DFT results

| Formula | Symmetry | Functional | G-modulus [GPa] | Young modulus [GPa] |
|---|---|---|---|---|
| CuIn2AsTe2 | No. 8 | r2SCAN+rVV10 | 23 | 60 |
| Ca4Bi2O9 | No. 165 | r2SCAN+rVV10 | 51 | 132 |
| BaTa8O14 | No. 55 | r2SCAN | 124 | 309 |
| Hg2GeSiAs4 | No. 82 | r2SCAN+rVV10 | 33 | 84 |